formula & space group & system & theory & remark & result \\
\hline
germanium & - & diffusion of interstitial Zn, net charge 0 & RPA+ on HSE06's orbitals & At the lowest form or the saddle a carrier is only weakly bound, and spreads over much of the supercell; HSE06's gap at that k-point is only 0.39 eV in one structure, and the RPA is unsure at small gaps; The program warned of gap_may_close & migration barrier (in all three dimensions) 0.75 eV \\
AlMn$_{2}$Ta (111) & Fm-3m, No. 225 & terminated by a half-occupied layer of Mn over Al & r2SCAN & - & work function 3.71 eV \\
P$_{2}$S$_{8}$Zn$_{3}$ & P-4n2, No. 118 & Zn-on-S antisite defect, Wyckoff 8i, at 0.02 0.75 0.86 in direct coordinates & r2SCAN with HSE06 band edges & - & transition level above valence band (+2/0) 2.20 eV; transition level below conduction band (+2/0) 1.25 eV; transition level above valence band (0/-1) 2.63 eV; transition level below conduction band (0/-1) 0.83 eV \\
RbOH·H$_{2}$O & Cmc2$_{1}$, No. 36 & N incorporated on the O sublattice, Wyckoff position 4a (0, 0.47, 0.1) & r2SCAN with HSE06 band edges & - & unpaired electrons (charge +1) 2; unpaired electrons (charge 0) 1; unpaired electrons (charge -1) 0.00 \\